Task: estimate the PBEsol on HSE06 geometries result for a pair made of Hf on the In site and an O interstitial in bixbyite In2O3 (Ia-3, #206) (q = 0, S = 1/2, 6-fold coordinated In site with a mean O–In distance of 2.19 Å, approximate C1 symmetry) (remark: this charge is never the stable one).
Answer: net spin on all the Hf atoms -0.01 electrons, net spin on all the In atoms 0.00 electrons and net spin on all the O atoms 1.01 electrons

Q: What does PBEsol on HSE06 geometries give for a pair made of Ti on the Hf site and the O vacancy in HfSiO4 (I41/amd, #141) (q = +1, S = 1/2, approximate Cs symmetry)?
A: The net spin on all the Hf atoms is 0.04 electrons, the net spin on all the O atoms is 0.10 electrons, the net spin on all the Si atoms is 0.01 electrons and the net spin on all the Ti atoms is 0.86 electrons.

Q: What does HSE06 hybrid DFT give for a pair made of Ti on the Hf site and Y on the Zr site in HfZrO4 (Pc, #7) (ferroelectric orthorhombic phase with alternating (001) planes of Hf and Zr, q = 0, S = 1/2, near-C1 symmetry) (remark: a lower, rearranged state exists)?
A: The net spin on all the Hf atoms is -0.01 electrons, the net spin on all the O atoms is 1.06 electrons, the net spin on all the Ti atoms is -0.05 electrons, the net spin on all the Y atoms is 0.00 electrons and the net spin on all the Zr atoms is -0.01 electrons.

Q: What does DD-PBE0 on HSE06 geometries give for a pair made of Si on the Hf site and Zr on the Hf site in ferroelectric orthorhombic HfO2 (charge state +1, total spin 1/2, approximate point group C1) (remark: the electron may be partly the host's own)?
A: The net spin on all the Hf atoms is -0.01 electrons, the net spin on all the O atoms is 1.02 electrons, the net spin on all the Si atoms is -0.01 electrons and the net spin on all the Zr atoms is 0.00 electrons.

Task: estimate the DD-PBE0 on HSE06 geometries result for Hf on Zr's site next to N on O's site in monoclinic ZrO2 (P21/c) (charge 0, spin 1/2, on the O site with 3 Zr at a mean 2.09 Å, about C1 symmetry) (remark: this charge is never the stable one).
Answer: net spin on all the Hf atoms 0.00 electrons, net spin on all the N atoms 0.84 electrons, net spin on all the O atoms 0.16 electrons and net spin on all the Zr atoms 0.00 electrons

Task: estimate the PBEsol on HSE06 geometries result for Hf on Y's site next to interstitial O in cubic Y2O3 (Ia-3) (charge 0, spin 1/2, on the Y site with 6 O at a mean 2.28 Å, about C1 symmetry) (remark: this charge is never the stable one).
Answer: net spin on all the Hf atoms -0.01 electrons, net spin on all the O atoms 1.00 electrons and net spin on all the Y atoms 0.01 electrons